formula  space group  functional  mass density [g/cm3]
(H₂O₂)(Cl₂)₂  P2₁/c  r2SCAN+D4  1.90